First-principles data

- a-TiO2 with a surface OH coverage of 4.1 per nm², reaction O-H* + MoOF4 → O-MoOF3* + HF, 1.46 nm² surface unit cell: r2SCAN+rVV10 (remark: one patch of a glass that a learned potential made) d_TS(H–F) of the bond formed in the reaction 1.31 Å, d_TS(Mo–O) of the bond formed in the reaction 1.90 Å, O–H separation at the saddle point for the bond that breaks 1.09 Å, Mo–F separation at the saddle point for the bond that breaks 2.97 Å, lower bound for the imaginary normal-mode frequency of the first-order saddle point 87 cm^-1, zero-point correction to the activation energy measured from the separated reactants -0.01 eV
- OH-terminated α-cristobalite SiO2(101) with 4.9 OH nm⁻² as single silanols, reaction O-H* + NbF5 → O-NbF4* + HF (first ligand exchange), 1.63 nm² surface cell: r2SCAN+rVV10 TS bond length of the new H-F bond 1.62 Å, TS bond length of the new Nb-O bond 2.03 Å, saddle-point distance R(O···H) of the bond broken in the reaction 1.01 Å, saddle-point distance R(Nb···F) of the bond broken in the reaction 1.97 Å